| crystal | space group | theory | width of hyperbolic range [eV] | mean interband ε2 from 800 to 2500 nm |
|---|---|---|---|---|
| Nb4Mo3Ir | Pmmm | r²SCAN | 0.00 | 54 |
| orthorhombic Hf1 Pt1 Zn2 | Cmcm, no. 63 | r²SCAN | 0.00 | 41 |
| orthorhombic Pd5 Sc6 Zn1 | Cmmm, no. 65 | r²SCAN | 0.00 | 20 |
| monoclinic Cs2 Sb2 Sn2 Te1 | C2/m, no. 12 | r2SCAN+rVV10 | 0.18 | 7.7 |
| rhombohedral C1 S3 Se3 Y8 | R-3m, no. 166 | r²SCAN | 0.00 | 25 |
| tetragonal Ba2 Pd3 Pt1 Sn4 | P-4m2, no. 115 | r²SCAN | 0.00 | 37 |
| tetragonal As1 Ba1 Bi1 Cu1 | P4/nmm, no. 129 | r2SCAN+rVV10 | 1.11 | 5.9 |
| AgMgSe2 | P4/mmm | r²SCAN | 0.00 | 6.9 |
| tetragonal Co4 In1 | I4/m, no. 87 | r²SCAN | 0.00 | 27 |
| SrFeAl9 | P63/mmc | r²SCAN | 0.00 | 42 |
| monoclinic Ca3 N6 Sc2 Ta1 | C2/m, no. 12 | r²SCAN | 0.00 | 6.5 |
| tetragonal Ga2 Pd1 Rh1 Sr1 | I-4m2, no. 119 | r²SCAN | 0.00 | 27 |
| tetragonal Nb5 Ta4 W1 | P4/mmm, no. 123 | r²SCAN | 0.00 | 12 |
| Sr2In7Ge | P-4m2 | r²SCAN | 0.00 | 30 |
| tetragonal Ge1 Se1 Y1 | P4/nmm, no. 129 | r²SCAN | 0.76 | 11 |
| orthorhombic Ge3 Ni4 Te1 | Pmm2, no. 25 | r²SCAN | 0.00 | 35 |